Simulation summary

Q: What does r²SCAN, harmonic give for AuThN (P4/nmm)?
A: The lowest optical phonon at Γ (negative if imaginary) by r2SCAN is 46 cm⁻¹, the highest phonon at Γ without the LO shift by r2SCAN is 522 cm⁻¹, the lowest phonon among the waves that double the cell (negative if imaginary) by r2SCAN is 26 cm⁻¹, the most imaginary phonon (negative, or 0 if there is none) by r2SCAN is 0 cm⁻¹, the top of the phonon spectrum by r2SCAN is 641 cm⁻¹ and the mean phonon frequency by r2SCAN is 213 cm⁻¹.

Task: estimate the r²SCAN+rVV10, harmonic result for Cs2PoI6 (Fm-3m) (element: Cs).
Answer: lowest optical phonon at Γ (negative if imaginary) by r2SCAN 9 cm⁻¹, highest phonon at Γ without the LO shift by r2SCAN 142 cm⁻¹, lowest phonon among the waves that double the cell (negative if imaginary) by r2SCAN 11 cm⁻¹, most imaginary phonon (negative, or 0 if there is none) by r2SCAN 0 cm⁻¹, top of the phonon spectrum by r2SCAN 160 cm⁻¹ and mean phonon frequency by r2SCAN 62 cm⁻¹

Task: estimate the r²SCAN, harmonic result for Ca$_{4}$HF$_{8}$ (R$\bar{3}$m).
Answer: lowest optical phonon at Γ (negative if imaginary) by r2SCAN 108 cm⁻¹, highest phonon at Γ without the LO shift by r2SCAN 4595 cm⁻¹, lowest phonon among the waves that double the cell (negative if imaginary) by r2SCAN 76 cm⁻¹, most imaginary phonon (negative, or 0 if there is none) by r2SCAN 0 cm⁻¹, top of the phonon spectrum by r2SCAN 4595 cm⁻¹ and mean phonon frequency by r2SCAN 329 cm⁻¹

Task: estimate the r²SCAN, harmonic result for La$_{4}$Pt$_{2}$Au (Fdd2).
Answer: lowest optical phonon at Γ (negative if imaginary) by r2SCAN 21 cm⁻¹, highest phonon at Γ without the LO shift by r2SCAN 129 cm⁻¹, lowest phonon among the waves that double the cell (negative if imaginary) by r2SCAN 11 cm⁻¹, most imaginary phonon (negative, or 0 if there is none) by r2SCAN 0 cm⁻¹, top of the phonon spectrum by r2SCAN 129 cm⁻¹ and mean phonon frequency by r2SCAN 74 cm⁻¹